With hybrid DFT (HSE06), we obtain for ordered Ge₀.₅Si₀.₅O₂ (010) (P2₁2₁2, No. 18) (film thickness 7.0 Å) a valence band maximum below the vacuum level of 8.52 eV.

With PW91, we obtain for ordered Sn₀.₅Ge₀.₂₅Si₀.₂₅ (112̄0) (R3m, No. 160) (H-terminated 8.5 Å slab) a valence band maximum below the vacuum level of 4.57 eV.

Calculations on a sheet of InSbSeTe₂ (R3m, No. 160) (1-layer) with HSE03 (remark: doubtful) yield a valence band maximum below the vacuum level of 5.66 eV.

Calculations on N-melilite La₂Si₃N₄O₃ (100) (film thickness 3.9 Å) with vdW-DF-cx yield a valence band maximum below the vacuum level of 4.43 eV.

With DFT (PBE), we obtain for ordered Ga₀.₅Al₀.₅P (112̄0) (P3m1, No. 156) (film thickness 3.9 Å) a valence band maximum below the vacuum level of 5.87 eV.

Calculations on CuLaOSe (100) (P4/nmm, No. 129) (film thickness 6.1 Å) with rVV10 yield a valence band maximum below the vacuum level of 3.47 eV.

Calculations on thortveitite-type V₂Cd₂O₇ (110) (film thickness 11.1 Å) with DFT (PBE) yield a valence band maximum below the vacuum level of 7.22 eV.

Calculations on the (11-20) surface of LaYO3 (P3m1) (5.7 Å film) with HSE06@PBE yield a valence band maximum below the vacuum level of 5.03 eV.

With r2SCAN+D3(BJ), we obtain for Li₅NCl₂ (112̄0) (R3̄m, No. 166) (film thickness 3.6 Å) a valence band maximum below the vacuum level of 3.06 eV.

Calculations on Ti₂HfSi₃C₆ (010) (Cm, No. 8) (film thickness 4.8 Å) with DFT (PBEsol) yield a valence band maximum below the vacuum level of 4.30 eV.

Calculations on the (001) surface of AlN (Fm-3m) (6.1 Å film) with HSE06@PBE yield a valence band maximum below the vacuum level of 5.70 eV. As measured, AlN (P63mc) has an ionisation energy of 9.5 eV (air-exposed epitaxial film, unchanged after sputter and anneal, synchrotron ARUPS).

With vdW-DF-cx, we obtain for the V(Se)⁰ defect (next to 3 Sn) in a sheet of Sn₂HfS₄Se₂ (simulation box of 27 atoms) (remark: doubtful) a valence band maximum below the vacuum level of 6.01 eV.

With r2SCAN+rVV10, we obtain for the (100) surface of PbSbO2Cl (Cmcm) (11.4 Å film) a valence band maximum below the vacuum level of 6.38 eV.

Calculations on the (010) surface of alpha-PbF2 (Pnma) (3.9 Å film) with DFT (r2SCAN) yield a valence band maximum below the vacuum level of 7.16 eV.

Calculations on AlGaIn₄N₆ (010) (Cm, No. 8) (film thickness 15.3 Å) with DFT (r2SCAN) yield a valence band maximum below the vacuum level of 5.30 eV.

Calculations on the V(Ge)⁰ defect (site 1 of 2) in a sheet of GeAsSe (simulation box of 24 atoms) with DFT (PBEsol) yield a valence band maximum below the vacuum level of 4.92 eV.

Calculations on ordered Cd₀.₅Hg₀.₅S (112̄0) (R3m, No. 160) (film thickness 6.3 Å) with DFT (PBEsol) yield a valence band maximum below the vacuum level of 5.78 eV.

With HSE06@PBE, we obtain for the (100) surface of AlTaO4 (C2/m) (11.6 Å film) a valence band maximum below the vacuum level of 8.89 eV.

With DFT (PBE), we obtain for the (010) surface of Os2P2NCl (Pc) (5.6 Å film) a valence band maximum below the vacuum level of 4.70 eV.

With rVV10, we obtain for a sheet of Sb₆SSe₄Te₄ (Cm, No. 8) (1-layer) (remark: doubtful) a valence band maximum below the vacuum level of 5.49 eV.

With TPSS, we obtain for Ge₂BiSbTe₅ (010) (Cm, No. 8) (film thickness 12.3 Å) a valence band maximum below the vacuum level of 4.71 eV.

Calculations on ordered In₀.₅Ga₀.₂₅Al₀.₂₅N (010) (Cm, No. 8) (film thickness 5.0 Å) with HSE06@PBE yield a valence band maximum below the vacuum level of 6.06 eV.

With DFT (PBEsol), we obtain for Mg₆SiSnGe (100) (Imm2, No. 44) (film thickness 4.6 Å) a valence band maximum below the vacuum level of 3.86 eV.

Calculations on SiC (101̄0) (P6₃/mmc, No. 194) (film thickness 4.9 Å) with PBE+rVV10L yield a valence band maximum below the vacuum level of 5.84 eV. As measured, SiC (cubic, F-43m) has an ionisation energy of 7 eV (photoemission threshold).